When gaseous W(C5H4tBu)2H2 (of the crystal in space group P$\bar{1}$, Z = 2 (primitive cell), hypothetical packing adopted from the Mo analogue) is calculated with rev-vdW-DF2, the harmonic wavenumber of the lowest-frequency vibrational mode is 30 cm^-1.

We ran rev-vdW-DF2 on gaseous TiC6Cl2H14O2, the monomer of Ti2(OiPr)4Cl4 (from the P21/c polymorph, 2 formula units per primitive cell) and found that its harmonic wavenumber of the lowest-frequency vibrational mode is 7 cm^-1.